G0W0@ωB97X-D3(BJ)//ωB97X-D3(BJ) gives gaseous CrO2I2 (name: diiododioxochromium) (remark: not checked against measurements) a BE of occupied level 13 (levels counted from the highest, degeneracies grouped) of 29.3 eV.

G0W0@ωB97X-D3(BJ)//ωB97X-D3(BJ) gives gaseous Al(EtCp)Me (name: (ethylcyclopentadienyl)(methyl)aluminium) (remark: not checked against measurements) a BE of occupied level 13 (levels counted from the highest, degeneracies grouped) of 14.3 eV, a BE of occupied level 14 (levels counted from the highest, degeneracies grouped) of 14.9 eV, a BE of occupied level 15 (levels counted from the highest, degeneracies grouped) of 15.5 eV, a BE of occupied level 16 (levels counted from the highest, degeneracies grouped) of 16.9 eV, a BE of occupied level 17 (levels counted from the highest, degeneracies grouped) of 17.8 eV and a BE of occupied level 18 (levels counted from the highest, degeneracies grouped) of 18.2 eV.

G0W0@ωB97X-D3(BJ)//ωB97X-D3(BJ) gives gaseous WCl5(NH2) (name: amidopentachlorotungsten) (remark: not checked against measurements) a BE of occupied level 13 (levels counted from the highest, degeneracies grouped) of 18.2 eV, a BE of occupied level 14 (levels counted from the highest, degeneracies grouped) of 24.8 eV, a BE of occupied level 15 (levels counted from the highest, degeneracies grouped) of 25.1 eV, a BE of occupied level 16 (levels counted from the highest, degeneracies grouped) of 25.7 eV and a BE of occupied level 17 (levels counted from the highest, degeneracies grouped) of 27.7 eV.